Computed values

| crystal | symmetry | theory | result |
|---|---|---|---|
| MgHg | Pm-3m | DFT-r2SCAN | unscreened plasma energy of the conduction electrons 9.79 eV; energy of the lowest-lying plasmon 9.12 eV; quasi-static Q_LSPR (−ε1/ε2) at 633 nm 4.3; solar absorptance at zero transmittance 9 %; T_lum (film thickness 10 nm) 35 %; average interband dielectric loss factor ε″ over the 800–2500 nm band 24 |
| SrPt2O4 | I41/a | DFT-r2SCAN | mean Sr Bader volume 15.8 Å^3; mean Pt Bader volume 15.4 Å^3; mean O Bader volume 11.7 Å^3 |
| monoclinic Li3CuAl2O6 | C2/m, #12 | DFT-r2SCAN | cell volume per atom 8 A^3/atom |
| Ca2MnHfO6 | P21/c | r2SCAN+U shifted to the HSE06 gap | direct optical absorption onset E_onset at 1 μm⁻¹ 3.74 eV; theoretical absorption onset relative to the band gap 0.02 eV; direct optical absorption onset E_onset at 10 μm⁻¹ 3.86 eV; absorption coefficient at 589 nm from direct transitions 0.00 per μm; limiting efficiency of a 0.5-micrometre-thick solar cell based on the direct absorption spectrum 0.4 % |
| Sr3Zn2Si4 | C2/m | DFT-r2SCAN | Vzz at the Zn nucleus 8.32 ×10²¹ V/m²; EFG asymmetry parameter η at the Zn site 0.21; absolute value of the nuclear quadrupole coupling constant of zinc 24.5 MHz; max. NQR freq. (Zn) 7.30 MHz |
| orthorhombic SrAg2Ga | Pnma, #62 | DFT-r2SCAN | Vzz at the Sr nucleus 4.22 ×10²¹ V/m²; EFG asymmetry parameter η at the Sr site 0.62; absolute value of the nuclear quadrupole coupling constant of strontium 31.1 MHz; max. NQR freq. (Sr) 5.02 MHz; Vzz at the Ag nucleus -10.4 ×10²¹ V/m²; EFG asymmetry parameter η at the Ag site 0.86 |
| CmSbO4 | P21/c | DFT-r2SCAN | distance between the nearest antimony and oxygen atoms 1.94 Å; dNN(Cm–O) 2.30 Å |
| triclinic K2GeO2 | P-1, #2 | DFT-HSE06 | theoretical minimum direct band gap 2.71 eV; theoretical band gap in the presence of spin-orbit coupling 2.71 eV |
| orthorhombic LaVSe3 | Pnma, #62 | r2SCAN shifted to the HSE06 gap | theoretical absorption onset relative to the band gap 0.17 eV; direct optical absorption onset E_onset at 10 μm⁻¹ 1.35 eV; absorption coefficient at 589 nm from direct transitions 9.9 per μm; limiting efficiency of a 0.5-micrometre-thick solar cell based on the direct absorption spectrum 20.4 % |
| orthorhombic Cs4Mg2PbSn | Amm2, #38 | DFT-r2SCAN | conduction-band effective mass 0.31 m₀ |
| trigonal YNiNpO6 | P-31c, #163 | r2SCAN+U | E_form -2.8 eV/atom |
| hexagonal ZrTiSbP | P63mc, #186 | DFT-r2SCAN | theoretical band gap in the presence of spin-orbit coupling 0.00 eV |
| monoclinic Mn2PtBr8 | C2/m, #12 | r2SCAN+U+rVV10 | Curie-Weiss temperature θCW -16 K |
| cubic SmRh3B | Pm-3m, #221 | DFT-r2SCAN | lightness (L*) 78; CIELAB a* 2; yellowness (b*) -6; chroma (C*ab) 6 |
| tetragonal Ti3MoIr2 | P4/mmm, #123 | DFT-r2SCAN | dip position in the reflection spectrum 400 nm; dip reflectivity R_dip 51 % |
| triclinic GaPSe2S2 | P1, #1 | r2SCAN+rVV10 | average Bader charge of Ga 1.17 e; average Bader charge of P 1.02 e; average Bader charge of Se -0.38 e; average Bader charge of S -0.71 e |